{"compound": "IrBr₃⁻ + O dissociation channel of electron attachment to an isolated IrOBr₃ molecule", "method": "ωB97M-V//ωB97X-D3(BJ)", "remark": "not checked against measurements; unsure, as CCSD(T) disagrees; a ground state's spin is unsure", "thermochemical threshold Eth(0 K) [eV]": 0.24}
{"compound": "gas-phase dissociative electron attachment e⁻ + Sn(OH)(OiPr) → Sn(OiPr)⁻ + OH", "method": "r²SCAN-D4//ωB97X-D3(BJ)", "remark": "not checked against measurements", "thermochemical threshold Eth(0 K) [eV]": 2.95}
{"compound": "gas-phase dissociative ionization e⁻ + CF3OCHF2 → CF3O⁺ (much stretched) + CHF2 + 2 e⁻", "system": "parent molecule: difluoromethyl trifluoromethyl ether", "method": "r²SCAN-D4//ωB97X-D3(BJ)", "remark": "DFT may falsely share the charge between the ion's pieces", "thermochemical threshold Eth(0 K) [eV]": 16.91}
{"compound": "the gas-phase dissociative ionization e⁻ + HfCl3(dmp) → HfCl3 + dmp⁺ (rearranged) + 2 e⁻", "system": "dmp: 3-dimethylaminopropyl", "method": "ωB97M-V//ωB97X-D3(BJ)", "remark": "not checked against measurements", "thermochemical threshold Eth(0 K) [eV]": 9.15}